| Formula | Symmetry | Case | Functional | Remark | Result |
|---|---|---|---|---|---|
| α-Al2O3 | R-3c | C on O's site next to Ge on Al's site, charge 0, spin 1/2, about C1 symmetry, nucleus: O with 3 Al at 1.87 to 1.99 Å and 1 Ge at 2.03 Å, 2.76 Å from the atom with the most spin | HSE06 | - | principal component of A(¹⁷O) with the smallest absolute value -3.53 MHz; intermediate-magnitude principal value of the ¹⁷O hyperfine tensor -3.79 MHz; largest-magnitude principal value of the ¹⁷O hyperfine tensor -14.1 MHz; core correction A_1c to the ¹⁷O Fermi-contact hyperfine coupling 2.43 MHz |
| near-interfacial V_O defect with one H atom added, a-Al₂O₃ on a-SiO₂ | - | 0.5 angstroms inside the SiO₂ (amorphous) from interface 1 | HISS | one site in one model; includes a wider rearrangement of the stack; the passivant doesn't stay bonded at the defect; an unsure charge correction; its depth differs with its charge; not checked against measurements | binding energy of H relative to a free H atom (positive if bound), Fermi level at the VBM of amorphous Al₂O₃ 5.77 eV |
| zero-bias junction of FE ZrO₂(001) (Pca2_1) with Ti-terminated TiN(111) on both sides | - | 8 cation planes thick, rock-salt TiN strained to fit the film, abrupt single-domain model, polarization counted from cubic fluorite, with 1/2 O added and 1/2 H added for each outermost cation at its top interface, polarized away from the top interface, at the interface that the polarization points away from | r2SCAN+rVV10 | not checked against measurements | interfacial separation (outermost film cations to first electrode plane) 2.87 Å; rumpling of the electrode's first atomic plane 0.19 Å; Bader charge per unit area of the electrode half nearer the interface 9.80 e/nm²; mean Bader charge on the outermost hydrogen atoms of the film -0.62 e; mean Bader charge on the outermost oxygen atoms of the film -1.36 e; greatest out-of-plane protrusion of the film's H atoms past its interfacial cation layer 1.72 Å |
| sellaite (magnesium difluoride) | - | Pb_Mg center, optimal growth conditions for doping, Pb at 0 eV and Mg at -3.82 eV on a chemical-potential scale where the pure elements are 0 | r2SCAN with HSE06 band edges | not checked against measurements | ΔE_f(q = +1) with the Fermi energy at the VBM -1.11 eV; ΔE_f(q = 0) with the Fermi energy at the VBM 1.80 eV; ΔE_f(q = -1) with the Fermi energy at the VBM 10.92 eV; ΔE_f(q = -2) with the Fermi energy at the VBM 20.45 eV; defect formation energy at mid-gap 1.80 eV |
| In-Zn-O in the amorphous phase (In:Zn at. ratio 1:5) | - | Zn atom (bonded to 4 O; 3.13 Å from the defect) at an O vacancy holding one H (charge -1; as H on metal; the missing O was bonded to 4 Zn; nearest metals Zn at 1.9 Å, Zn at 1.9 Å, Zn at 2.0 Å, Zn at 2.5 Å and In at 3.0 Å) | LAK on r2SCAN geometries | such values missed their lab check; a learned potential made the glass; it may ionize in a larger cell; metals trap two of the electrons, and in HSE06 such forms are almost never as stable as charge +1 | ⁶⁷Zn quadrupolar coupling constant C_Q 17.7 MHz |
| aluminium nitride (AlN) | - | Zr_Al center, charge -1, spin 1, about C3v symmetry, nucleus: Al with 4 N at 1.89 to 1.92 Å, 4.58 Å from the atom with the most spin | PBEsol on HSE06 geometries | - | aluminum-27 nuclear quadrupole coupling eQV_zz/h 2.94 MHz; site spin magnetisation (Voronoi-cell integration) 0.015 electrons |
| clean (110) surface of molybdenum | - | band of the antisymmetric deformation of CH3 bonded to N (the lower in wavenumber of 2 such; 2 modes per cell) at the reacting site after the step SiMe3(NMe2) → SiMe3* + NMe2*, 1.1 nm² supercell | rev-vdW-DF2 | such values missed their lab check in r2SCAN+rVV10; the product may have lower forms | intensity-weighted centroid of the harmonic frequencies 1339 cm-1 |
| bare Si(111), with adatoms and rest atoms (2×2) | - | Cl atom (bonded to Si of the surface) of reacted ZrCl4 (split into Cl3Zr (on Si) and Cl (on Si)), adsorption density 0.65 nm⁻² | r2SCAN+rVV10 | the real surface's full reconstruction is left out; other products may be lower | Cl–Si bond length to the surface 2.09 Å; height z (z = 0 at the top heavy atom of the adsorbate-free surface) 0.9 Å |
| SiO₂ (amorphous, surface OH: 4.1 nm⁻²) | - | band of the bend of OH bonded to Hf and Si (the higher in wavenumber of 2 such; one mode per cell) at the reacting site before the step (O)2HfCl2* + H2O → (O)2HfCl(OH)* + HCl (earlier: HfCl4 binds at O-H and loses Cl as HCl, then the grafted group loses Cl as HCl to another O-H), 1.5 nm² supercell | HSE06-D3(BJ) | such values missed their lab check in r2SCAN+rVV10; one small patch, and a learned potential made the glass | harm. freq. 1032 cm-1 |
| Ga-Zn-O in the amorphous phase (Ga:Zn at. ratio 1:1) | - | Zn atom (bonded to 4 O; 3.11 Å from the defect) at interstitial H (charge -1; as H on metal; nearest metals Ga at 1.6 Å, Zn at 2.2 Å, Ga at 2.5 Å, Zn at 2.9 Å and Zn at 3.0 Å) | LAK on r2SCAN geometries | such values missed their lab check; a learned potential made the glass; usually not the lowest form at this charge | ⁶⁷Zn quadrupolar coupling constant C_Q 18.6 MHz |
| gas-phase abstraction Pt(MeCp)(CH3)3 + Br → Pt(MeCp)(CH2)(CH3)2 + HBr | - | - | r2SCAN-D4 on a saddle from the learned potential OrbMol-v2 | not checked against measurements; DFT didn't confirm this saddle | electronic energy of the doublet transition state relative to the separated reactants -27.5 kJ/mol |
| amorphous In-Ga-Zn oxide (In:Ga:Zn = 3:1:1) | - | In atom (bonded to 5 O at 2.06 to 2.29 Å), defect-free, quenched sample 6 | r2SCAN | such values missed their lab check, which had only other elements; a learned potential made the glass | ¹¹⁵In quadrupolar coupling constant C_Q 163 MHz; electric field gradient asymmetry parameter 0.79 |
| aqueous cleavage of the Ge-Ge bond of Ge(OH)2-Ge on an edge of a ten-atom cage cut from germanium and capped with H, as on a (100) face (a cluster model of germanium) by water | - | model with 3 extra explicit waters, reacting directly in pure water without forming an adduct | ωB97M-V/SMD//B3LYP-D4 | this method missed its lab check | complexation free energy at 25 °C (reactant complex minus separated reactants) 8.2 kJ/mol; relative free energy of the post-cleavage intermediate carrying a new group on its center (25 °C, sum of isolated reactants set to zero) 123.2 kJ/mol; G(TS2) − G(separated reactants) for H transfer at 25 °C 125.5 kJ/mol; Gibbs free energy of the product complex relative to the separated reactants at 25 °C 23.7 kJ/mol |
| interstitial Mo in amorphous ZrSiO₄ | - | total charge +2, sample mean over the set of cells | r2SCAN | not checked against measurements; a learned potential made the glass | migration barrier over 10 Å from the lowest-energy site 2.50 eV |
| clean (111) surface of rhodium | - | surface Rh atom (bonded to 9 Rh, and to N of the adsorbate; 0.1 Å above the adsorbate-free surface's top heavy atom) beside the adsorbed product of the step NH3 → NH2* + H* (NH3 dissociates at a bond to H), adsorption density 1.01 nm⁻² | PBEsol ΔSCF on r2SCAN+rVV10 geometries | the product may have lower forms | Rh 3d5/2 core-level binding energy (CLBE, Fermi-level reference, aligned to one measured peak) 307.19 eV; Rh 3d5/2 relative binding energy (substrate line set to zero) -0.03 eV |
| cubic SrTiO3 (Pm-3m) with La on 6.25% of the Sr sites (1.0×10²¹ cm⁻³) | - | periodic array of neutral dopants, at the undoped r2SCAN lattice, no spin-orbit coupling | r2SCAN | the same calculation in HSE06 missed its lab check; forms that distort the whole host were lower | rigid-band conductivity effective mass of the pure host at the same free-electron density 0.737 m0; unscreened ħω_p (undoped host, rigid bands, same electron concentration) 1.40 eV |